Within DFT-LDA, an antiparallel bilayer of HfS2 in AbC AcB stacking (under a vertical pressure of 2 GPa, sites lettered from the bottom, anions in capitals) (remark: not checked against measurements) is found to have an interlayer spacing between the facing atomic planes of 2.695 Å, an electrostatic potential step (vacuum above minus below) of 72.2 mV, an interlayer shear mode of rigid layers of 18.3 cm-1, an interlayer breathing mode of rigid layers of 45.7 cm-1 and a mean electrostatic potential at the upper layer's atoms minus the lower's of 53.7 mV.